Calculated properties

- orthorhombic BaSrCdF6 [Imm2]: RS-DDH+SOC calculated smallest direct gap 9.382 eV
- rhombohedral SrB2SiO6 [R-3], cell parameters taken from CaB2SiO6: HSE06 calculated smallest direct gap 7.773 eV
- monoclinic Rb2SrCd2S4 [C2/m]: DD-RSH-CAM calculated smallest direct gap 3.629 eV
- orthorhombic Sr4Au4As3P [Imm2], under biaxial strain of -0.5% in the (001) plane: LDA (remark: doubtful: the gap is so narrow that the bands may be crossed or inverted) calculated smallest direct gap 0.245 eV
- tetragonal Ag2GaAlO4 [I-4]: LDA calculated smallest direct gap 0.416 eV
- LiScC [F-43m], +1% uniaxial strain along [111]: PBEsol calculated smallest direct gap 0.902 eV
- tetragonal BeAg2SnTe4 [I-42m]: HSE06 (remark: doubtful) calculated smallest direct gap 0.320 eV
- monoclinic ZrS2Br2 [C2/m], +2% equibiaxial strain in (001), other strain components zero: LDA calculated smallest direct gap 1.317 eV
- trigonal Cd2SSe [P3m1]: DD-r²SCANH calculated smallest direct gap 1.954 eV
- hexagonal RbCdCl3 (rubidium cadmium chloride) [P63/mmc], +1.5% equibiaxial strain in (10-10), other strain components zero: HSE06 calculated smallest direct gap 4.870 eV, energy relative to the unstrained cell 1.452 meV/atom, mean in-plane stress, positive in tension 0.491 GPa
- rhombohedral RbSrCaO6I [R3], 5 GPa: HSE06 calculated smallest direct gap 5.413 eV
- rhombohedral Mg5S4Te [R3m]: HISS+SOC calculated smallest direct gap 2.176 eV, hole mass (harmonic mean over directions) 0.416 m_e
- tetragonal Rb2SeBr4 [I4/mmm], under biaxial strain of +1% in the (110) plane: HSE06 calculated smallest direct gap 2.970 eV
- monoclinic InAlSe3 [Cc]: HSE06 calculated smallest direct gap 2.171 eV
- Rb4Se3S [P3m1]: HLE16 calculated smallest direct gap 1.980 eV
- AgHgInS3 [Cm]: HISS+SOC calculated smallest direct gap 1.353 eV
- tetragonal InGaAl2N4 [I-4], under biaxial strain of +3% in the (001) plane: HSE06 calculated smallest direct gap 3.058 eV
- Be2HgZnTe4 [P3m1]: LDA calculated smallest direct gap 0.542 eV
- monoclinic HfZr2S2Se2Te2 [Cm], under biaxial strain of +2.4% in the (001) plane: HISS (remark: doubtful) calculated smallest direct gap 0.422 eV
- cubic CsAsN2 [Fd-3m]: r2SCAN calculated smallest direct gap 0.365 eV
- tetragonal Ge4S3Se [P4/mmm]: r²SCANh calculated smallest direct gap 0.189 eV
- tetragonal BeZn3S4 [I-42m]: HSE06 calculated smallest direct gap 3.920 eV
- orthorhombic tungstic oxide [Pbcn], +0.5% uniaxial strain parallel to [100]: DSH calculated smallest direct gap 3.607 eV; vs measured: unstrained WO3 (P21/c): smallest direct gap 3.5 eV (direct optical gap, photoelectrochemical)
- trigonal GeSi2 [P-3m1], under biaxial strain of +1% in the (0001) plane: r²SCANh calculated smallest direct gap 1.740 eV
- orthorhombic MgGa2GeN4 [Pmm2]: HSE06 calculated smallest direct gap 2.353 eV
- tetragonal YSc2InN4 [P4/mmm], under biaxial strain of +1% in the (001) plane: SOGGA calculated smallest direct gap 0.290 eV
- tetragonal MgCdSe2 [P-4m2]: PBEsol calculated smallest direct gap 1.335 eV
- Ga4As3Sb [P-4m2]: r²SCAN0 calculated smallest direct gap 1.881 eV; vs measured: GaAs0.75Sb0.25 (alloy, F-43m): band gap 1.08 eV (film, 300 K, photoemission)
- orthorhombic MgHgCdS3 [Imm2], cell parameters taken from MgHgZnS3: PBEsol calculated smallest direct gap 1.138 eV
- trigonal CsKRb2Te2 [P-3m1]: HSE06 calculated smallest direct gap 2.424 eV
- tetragonal GaAl4As2Bi3 [I-4m2], cell parameters taken from GaAl4As2Sb3: PBE0 calculated smallest direct gap 1.556 eV
- rhombohedral Ti2Hf5C7 [R3m]: r2SCAN calculated smallest direct gap 0.988 eV